PET-MAD-S 1.6 (machine-learned potential) gives Pb2TlKBr6 (#146) a bulk modulus B of 17 GPa. r2SCAN predicts that CdSb2 (#33) has a bulk modulus B of 38 GPa. PBEsol predicts that BiCaBaBr (#166) has a bulk modulus B of 29 GPa. PET-OMat-S (machine-learned potential) predicts that Sc3CaN (#221) has a bulk modulus B of 67 GPa. PBEsol gives CaP4 (#14) a bulk modulus B of 51 GPa. HSE12s gives La3ZnO (#221) a bulk modulus B of 64 GPa. HSE03 predicts that CuKO (#63) has a bulk modulus B of 27 GPa. PBEsol predicts that In3LiAs2Te2 (#115) has a bulk modulus B of 37 GPa. PET-OMat-S (machine-learned potential) gives Au2RhLa (#139) a bulk modulus B of 114 GPa. PBEsol gives Sn2PbTe3 (#164) a bulk modulus B of 46 GPa. GFN1-xTB (tight binding) gives ordered AlP0.6As0.4 (#5) a bulk modulus B of 69 GPa. PET-OMat-S (machine-learned potential) predicts that CoRuMo6 (#200) has a bulk modulus B of 256 GPa. rVV10 predicts that Ca2SrSiCl2 (#71) has a bulk modulus B of 30 GPa. r2SCAN predicts that Pd4Fe5Cr (#65) (remark: doubtful) has a bulk modulus B of 147 GPa. HSEsol predicts that CuScAl4O8 (R3m) has a bulk modulus B of 202 GPa. PET-OMat-S (machine-learned potential) predicts that Ag4KCsRb2S4 (#12) has a bulk modulus B of 30 GPa.